Formula, System, Functional, Remark, log10 of the barrier-crossing rate in s⁻¹ per vacant site from the gas phase at 100 °C and 1 Torr, log10 of the barrier-crossing rate in s⁻¹ per vacant site from the gas phase at 200 °C and 1 Torr, log10 of the barrier-crossing rate in s⁻¹ per vacant site from the gas phase at 300 °C and 1 Torr, log10 of the barrier-crossing rate in s⁻¹ per vacant site from the gas phase at 400 °C and 1 Torr, Common logarithm of the rate coefficient in s⁻¹ for reaction from the adsorbed state at T = 100 °C, Common logarithm of the rate coefficient in s⁻¹ for reaction from the adsorbed state at T = 200 °C
α-cristobalite SiO2(101) slab with 4.9 single Si–OH groups per square nanometer of surface, "reaction O-H* + SiI4 → O-SiI3* + HI (first ligand exchange), simulation box cross-sectional area: 1.63 nm2", transition-state theory on rev-vdW-DF2//r2SCAN+rVV10, r2SCAN+rVV10 missed its lab check on barriers, -7.5, -6.1, -5.1, -4.5, -1.9, 1.0